DFT results

Compound; System; Theory; Remark; Shortest bond length O-Al [Å]; Longest bond length O-Al [Å]; Bond length O-Ni (to the adsorbate) [Å]; Hydrogen-bond length from H to its acceptor (accepted from O) [Å]
hydroxylated alpha-phase Al2O3 (0001) with 15.3 × 10¹⁴ bridging OH groups per cm²; "surface O atom (bonded to 2 Al, and to Ni of the adsorbate; accepting an H bond from O; 0.1 Å below the adsorbate-free surface's top heavy atom) beside the adsorbed product of the step O-H* + NiCp2 → O-Ni(C5H5)* + CpH, coverage 0.73 per nm²"; r2SCAN+rVV10; the product may have lower forms; 1.76; 1.84; 1.94; 1.99